DFT results

Q: What does optB88-vdW//rev-vdW-DF2 give for [CH3][N]1[Si]2[N]([CH3])[C]12[CH3] adsorbed on Ru(10-11) (remark: the same calculation in rev-vdW-DF2 missed its lab check; a bond is so stretched that an adsorbate may be little more than its pieces)?
A: The formation energy (against CH4(g), NH3(g), SiH4(g) and H2(g)) is 1.14 eV.

Task: estimate the rev-vdW-DF2 result for c-CH(O)CHCHCHCHCH/Mo(321) (remark: this method missed its lab check).
Answer: formation energy (against H2O(g), CH4(g) and H2(g)) 3.64 eV